First-principles data

r2SCAN ΔSCF gives an In atom (with a share of the trapped electrons; neighbours O at 2.15, 2.17, 2.35 and 2.47 Å; nearest metal Zn at 2.82 Å; 6.72 Å from the defect) at interstitial H (charge -1; as a hydroxyl; nearest metals Zn at 2.5 Å, In at 2.5 Å, Zn at 2.5 Å, In at 2.9 Å and Zn at 3.1 Å) in a-In-Zn-O (cation ratio In:Zn = 2:1) (remark: not checked against measurements; a learned potential made the glass; it may ionize in a larger cell; metals trap two of the electrons, and in HSE06 such forms are almost never as stable as charge +1; without the cell's charged background, about 0.2 eV higher per unit of positive charge) an In 3d binding energy relative to the average for indium in the defect-free film of -0.68 eV.